Calculated properties

r2SCAN+rVV10 on rescaled r2SCAN geometries run on tungsten semicarbide (P3̄1m), H interstitial migration (remark: not checked against measurements; reaching this path from the most stable site may cost more) finished: classical (001) in-plane migration barrier (no ZPE) = 0.36 eV, activation energy for migration in the (001) plane including r2SCAN zero-point energy = 0.45 eV